Computed values

Calculations on ordered YTe0.5Se1.5 in Imm2, no. 44 with r²SCAN yield a theoretical VBM–CBM gap of 0.0 eV.

With r²SCAN+rVV10, we obtain for Sn1 Te4 Zr1 in Cmc21, no. 36 a total magnetic moment per atom of 0.0 μB/atom.

Experimentally, ZnRh2O4 (Fd-3m) has a band gap of 2.2 eV (spinel, approximate). With evGW0, we obtain for zinc rhodium oxide spinel a theoretical VBM–CBM gap of 2.6 eV.

As measured, BaO (Fm-3m) has an exciton binding energy of 56 meV. Calculations on NaCl-type barium oxide with the Bethe-Salpeter equation (on r²SCAN's bands) yield a lowest singlet exciton binding energy from the Bethe–Salpeter equation of 0.347 eV, a splitting between the lowest singlet and the lowest bright exciton of 227 meV and an exciton singlet–triplet splitting of 18.2 meV.

Calculations on B1 N5 Na4 in P2/m, no. 10 with r²SCAN yield a theoretical density of 2.16 g cm⁻³, an energy relative to the most stable decomposition products of 41 meV atom⁻¹ and an atomisation energy per atom of 3.84 eV per atom.

With r²SCAN+rVV10, for one domain at 0 K, we obtain for Ga1 La1 N2 in I-42d, no. 122 an absolute c-axis piezoelectric strain coefficient d33 of 0.0 pC/N.

With r²SCAN, we obtain for La4 Pd1 Tl12 in I4/mmm, no. 139 a formation energy per atom of -0.4 eV per atom.

Experimentally, BAs (zincblende, F-43m) has a band gap of 1.82 eV. Calculations on wurtzite BAs in P63mc with DD-RSH-CAM with spin-orbit coupling yield a theoretical VBM–CBM gap of 1.7 eV.